HfTi2Al2 intermetallic (space group P4/mbm, tetragonal) by r²SCAN => largest sphere-integrated spin magnetic moment 0.85 μ_B
titanium chloride (TiCl3) (space group P-1, triclinic) by r²SCAN+U+rVV10 => largest sphere-integrated spin magnetic moment 0.82 μ_B
Ta6MnRu5 intermetallic (space group Immm, orthorhombic) by r²SCAN => largest sphere-integrated spin magnetic moment 1.95 μ_B
Mg3CoPd2In3 intermetallic (space group P-62m, hexagonal) by r²SCAN => largest sphere-integrated spin magnetic moment 1.39 μ_B
bismuth chromium fluoride (BiCrF5) (space group C2/c, monoclinic) by r²SCAN+U => largest sphere-integrated spin magnetic moment 3.09 μ_B, stabilization energy of the best altermagnetic state over the best competing magnetic state -0.4 meV per magnetic atom
Hf5Fe4Zn intermetallic (space group P4/mmm, tetragonal) by r²SCAN => largest sphere-integrated spin magnetic moment 1.29 μ_B
Ti2PdPt intermetallic (space group Cmmm, orthorhombic) by r²SCAN => largest sphere-integrated spin magnetic moment 0.63 μ_B, stabilization energy of the best altermagnetic state over the best competing magnetic state -42 meV per magnetic atom
SrFeCmRuO6 (space group Pc) by r²SCAN+U => largest sphere-integrated spin magnetic moment 6.38 μ_B, stabilization energy of the best altermagnetic state over the best competing magnetic state -25 meV per magnetic atom
VCu2Au3 (space group P4/mmm) by r²SCAN => largest sphere-integrated spin magnetic moment 2.12 μ_B
CrPd2Pt5 intermetallic (space group I4/mmm, tetragonal) by r²SCAN => largest sphere-integrated spin magnetic moment 3.05 μ_B
nickel tin fluoride (NiSnF4) (space group P-1, triclinic) by r²SCAN+U => largest sphere-integrated spin magnetic moment 1.75 μ_B
sodium barium iridium oxide (NaBa3IrO6) (space group R-3c, rhombohedral) by r²SCAN => largest sphere-integrated spin magnetic moment 0.82 μ_B
Fe1 H4 K1 O14 P4 (space group P-1, triclinic) by r²SCAN+U+rVV10 => largest sphere-integrated spin magnetic moment 4.09 μ_B
FePt6Ga intermetallic (space group P4/mmm, tetragonal) by r²SCAN => largest sphere-integrated spin magnetic moment 3.64 μ_B
RbAgPuSe3 (space group Cmcm) by r²SCAN+rVV10 => largest sphere-integrated spin magnetic moment 4.29 μ_B, stabilization energy of the best altermagnetic state over the best competing magnetic state -21 meV per magnetic atom
Zr2MnNi2 (space group Immm) by r²SCAN => largest sphere-integrated spin magnetic moment 3.45 μ_B